## TiNbSn (Cmcm)
r2SCAN meta-GGA results
⟨q_Bader⟩(Ti): 0.96 e
⟨q_Bader⟩(Nb): 0.13 e
⟨q_Bader⟩(Sn): -1.09 e

## EuAl4S7 (Pmn21)
r2SCAN meta-GGA results
⟨q_Bader⟩(Eu): 1.58 e
⟨q_Bader⟩(Al): 2.35 e
⟨q_Bader⟩(S): -1.57 e

## ZrCo2B2 (I4/mmm)
r2SCAN meta-GGA results
⟨q_Bader⟩(Zr): 1.83 e
⟨q_Bader⟩(Co): -0.25 e
⟨q_Bader⟩(B): -0.66 e

## PrY3S6 (P21/m)
r2SCAN meta-GGA results
⟨q_Bader⟩(Pr): 1.98 e
⟨q_Bader⟩(Y): 2.04 e
⟨q_Bader⟩(S): -1.35 e

## YCrBr6 (C2)
r2SCAN+U+rVV10 results
⟨q_Bader⟩(Y): 2.08 e
⟨q_Bader⟩(Cr): 1.49 e
⟨q_Bader⟩(Br): -0.60 e

## ε′-Mg54Ag17
r2SCAN meta-GGA results
⟨q_Bader⟩(Mg): 1.24 e
⟨q_Bader⟩(Ag): -3.94 e

## FeRuIrAl (F-43m)
r2SCAN meta-GGA results
⟨q_Bader⟩(Fe): 0.76 e
⟨q_Bader⟩(Ru): -0.99 e
⟨q_Bader⟩(Ir): -1.91 e
⟨q_Bader⟩(Al): 2.14 e

## Mg30NiFeO32 (P4/mmm)
r2SCAN+U results
⟨q_Bader⟩(Mg): 1.74 e
⟨q_Bader⟩(Ni): 1.25 e
⟨q_Bader⟩(Fe): 1.39 e
⟨q_Bader⟩(O): -1.72 e

## Ti5MnCo4 (P4/mmm)
r2SCAN meta-GGA results
⟨q_Bader⟩(Ti): 1.29 e
⟨q_Bader⟩(Mn): -1.23 e
⟨q_Bader⟩(Co): -1.30 e

## TlBiW2O8 (C2/c)
r2SCAN meta-GGA results
⟨q_Bader⟩(Tl): 0.86 e
⟨q_Bader⟩(Bi): 2.14 e
⟨q_Bader⟩(W): 3.07 e
⟨q_Bader⟩(O): -1.14 e

## BaMnPF (P4/nmm)
r2SCAN meta-GGA results
⟨q_Bader⟩(Ba): 1.56 e
⟨q_Bader⟩(Mn): 0.85 e
⟨q_Bader⟩(P): -1.56 e
⟨q_Bader⟩(F): -0.85 e

## CaYPd4Al2 (P-6m2)
r2SCAN meta-GGA results
⟨q_Bader⟩(Ca): 1.40 e
⟨q_Bader⟩(Y): 1.78 e
⟨q_Bader⟩(Pd): -1.53 e
⟨q_Bader⟩(Al): 1.48 e

## Ca6RuSb2 (P-62m)
r2SCAN+rVV10 results
⟨q_Bader⟩(Ca): 1.26 e
⟨q_Bader⟩(Ru): -3.23 e
⟨q_Bader⟩(Sb): -2.17 e

## Sr3Pt2Bi4 (C2/m)
r2SCAN+rVV10 results
⟨q_Bader⟩(Sr): 1.36 e
⟨q_Bader⟩(Pt): -0.93 e
⟨q_Bader⟩(Bi): -0.55 e

## Sr3CuFe2O9 (P-3m1)
r2SCAN+U results
⟨q_Bader⟩(Sr): 1.64 e
⟨q_Bader⟩(Cu): 1.37 e
⟨q_Bader⟩(Fe): 1.95 e
⟨q_Bader⟩(O): -1.13 e

## Ba3Ti4Nb4O21 (C2/c)
r2SCAN meta-GGA results
⟨q_Bader⟩(Ba): 1.67 e
⟨q_Bader⟩(Ti): 2.35 e
⟨q_Bader⟩(Nb): 2.88 e
⟨q_Bader⟩(O): -1.24 e

## LaPoBr (Pnma)
r2SCAN+rVV10 results
⟨q_Bader⟩(La): 1.79 e
⟨q_Bader⟩(Po): -1.04 e
⟨q_Bader⟩(Br): -0.75 e

## LaYIr4 (F-43m)
r2SCAN meta-GGA results
⟨q_Bader⟩(La): 1.45 e
⟨q_Bader⟩(Y): 1.76 e
⟨q_Bader⟩(Ir): -0.80 e

## CsGaAl2I8 (R-3)
r2SCAN+rVV10 results
⟨q_Bader⟩(Cs): 0.85 e
⟨q_Bader⟩(Ga): 0.59 e
⟨q_Bader⟩(Al): 2.19 e
⟨q_Bader⟩(I): -0.73 e

## 1T-PdS2 (P-3m1)
r2SCAN+rVV10 results
⟨q_Bader⟩(Pd): 0.57 e
⟨q_Bader⟩(S): -0.28 e

## ordered SnTe0.5Se0.5 (R-3m)
r2SCAN+rVV10 results
⟨q_Bader⟩(Sn): 0.80 e
⟨q_Bader⟩(Te): -0.71 e
⟨q_Bader⟩(Se): -0.90 e

## Ca5Ge2P (Pbam)
r2SCAN meta-GGA results
⟨q_Bader⟩(Ca): 1.36 e
⟨q_Bader⟩(Ge): -2.30 e
⟨q_Bader⟩(P): -2.18 e

## La3Ni2RhPt6 (R-3m)
r2SCAN meta-GGA results
⟨q_Bader⟩(La): 1.57 e
⟨q_Bader⟩(Ni): 0.14 e
⟨q_Bader⟩(Rh): -0.48 e
⟨q_Bader⟩(Pt): -0.75 e

## La5IrGe2 (Pbam)
r2SCAN meta-GGA results
⟨q_Bader⟩(La): 1.22 e
⟨q_Bader⟩(Ir): -2.25 e
⟨q_Bader⟩(Ge): -1.92 e